compound & case & functional & remark & log10 of the net rate per site in s⁻¹, ignoring competing reactions (250 °C) & log10 of the net rate per site in s⁻¹, ignoring competing reactions (400 °C) & log10 of the net rate per site in s⁻¹, ignoring competing reactions (550 °C) \\
\hline
a-SiO$_2$ (4.1 OH/nm²) & reaction [C5H9O2]* + MoCl5 → Cl* + [C5H9O2]MoCl4 at a full inhibitor layer of pivalic acid (bound by tBuCOOH + OH* → C5H9O2* + H2O; 2.8 per nm²), less one molecule per cell,, 1.45 nm² surface unit cell, gas-phase pressure of 10 Pa & transition-state theory on r2SCAN+rVV10 & not checked against measurements; a higher saddle may lie on the way; an unconfirmed saddle; one patch of a glass that a learned potential made; the slab has a lower form; with estimated vibrations & -13.2 & -10.4 & -8.5 \\